Cs2Cd2SeS2 in C2/m by r²SCAN+rVV10 => E_hull 59 meV per atom, atomization energy per atom 2.93 eV atom⁻¹, ρ_calc 4.67 g/cc
MnGaRuO6 in P42nm by r²SCAN+U => formation energy from the elements -1.6 eV atom⁻¹